Computed values

[PBEsol] Ti₂InO (space group P6₃/mmc): incompressibility = 143 GPa
[SevenNet-0 (machine-learned potential)] W₃Si₅Ge (space group C2): incompressibility = 206 GPa
[HSE06] MgY₂Rh (space group P4/mmm): incompressibility = 61 GPa
[PBEsol] Mo₃IrRuAl₃ (space group P3m1): incompressibility = 210 GPa